[RPBE//rev-vdW-DF2] the reaction N2O* → NO* + N* on Mo(110) precovered with 2.3 (Cp) per nm², 1.75 nm² cell (remark: the clean surface's cell may differ in width; the clean surface's value is doubtful): transition-state destabilization relative to the clean surface, both energies referenced to the gas (positive = less stable) = -0.08 eV
[rev-vdW-DF2] the reaction chd* → cyclo[CH2CHCHCHCHCH]* + H* on Ru(0001) precovered with 2.5 acac per nm², 1.59 nm² cell, acac: acetylacetonate, chd: 1,3-cyclohexadiene (remark: this method missed its lab check on clean surfaces' barriers; the clean surface's cell may differ in width): transition-state destabilization relative to the clean surface, both energies referenced to the gas (positive = less stable) = 1.10 eV